Computed values

Q: What does r2SCAN give for ScRh6Ir2 (space group Immm)?
A: The formation enthalpy is -0.24 eV/atom.

Q: What does r2SCAN give for LaAcO2Te (space group Cmcm)?
A: The formation enthalpy is -3.29 eV/atom.